First-principles data

- reaction Al(acac)* → Al* + acac* on Al/Cu-terminated θ-CuAl2(101), acac: acetylacetonate: r²SCAN+rVV10//rev-vdW-DF2 (remark: this method puts whole depositions too far uphill) ΔrE for separately adsorbed species 0.12 eV
- a Si dangling bond (backed by three O) with added O near the interface of SiO2 on Si(110), 4.3 Å into the amorphous SiO2 from interface 2: HSE06 (remark: one site in one model) net spin polarization N↑ − N↓ in charge state 0 1 μB, length of the shortest bond formed by the O atom, with Si, charge state 0 1.653 Å, IAO-based partial atomic charge on O at total charge 0 -0.48 e, largest atomic Hirshfeld spin population, on O, charge state 0 0.87 μB
- the gas-phase oxidative addition CuI + N2H4 → Cu(NH2)2I: ωB97X-D3(BJ) (remark: spin-contaminated; the path may end in a higher isomer of the product) Hirshfeld atomic charge q(Cu) in the product 0.47 e
- diffusion of the Al self-interstitial along the Σ3 (112)[1-10] symmetric tilt grain boundary in CsCl-type RhAl: r2SCAN (remark: not checked against measurements; a path might leave an antisite behind) migration barrier in the easiest direction minus the bulk's, plus the segregation energy -2.52 eV
- hexagonal La2O3, La-site Fe, charge +1, spin 3, about Cs symmetry, nucleus: La with 7 O at 2.31 to 2.68 Å, 5.97 Å from the atom with the most spin: DD-PBE0 on HSE06 geometries Voronoi spin population of the atom 0.012 electrons
- splitting of the silicon–nitrogen bond of SiF2-NH in the SiF2NH(SiH2NH) ring, a molecular model of silicon nitride, on reaction with HF in water, 3 further explicit waters, etchant at 1 mol/L, an alternative to the lowest path found, associative path: LC-ωPBE-D3(BJ)/SMD//B3LYP-D4 (remark: this method missed its lab check; ωB97M-V's Si-N barriers are far below those from measured etch rates) Gibbs energy of activation at 25 °C taken as the largest increase from the reactants or any preceding minimum 40.0 kJ mol⁻¹
- W, Mo-vacancy complex, in the lowest form on its migration path: r2SCAN (remark: a rival form or path lies close; the same calculation in PBEsol missed its lab check) relaxation volume -5.7 Å3
- fluorinated monoclinic HfO2(-111), with 18.3 F per nm², after adding 3.1 HF per nm², one impact of a neutral 25 eV Ar atom, incident along the normal, aimed at a point 0.1 Å from the highest Hf atom, on a line that passes 0.82 Å from F 1.7 Å above the top and 0.10 Å from Hf at the top, slab at 0 K, depths below the host's highest atom, negative above it: r²SCAN molecular dynamics (remark: the total energy wasn't well conserved; one trajectory, not a mean) increase in potential energy at t = 1.2 fs -0.01 eV, increase in potential energy at t = 7.1 fs 0.13 eV, increase in potential energy at t = 13 fs 1.59 eV, increase in potential energy at t = 20.4 fs 6.99 eV, increase in potential energy at t = 29.5 fs 2.04 eV, increase in potential energy at t = 39.8 fs 8.07 eV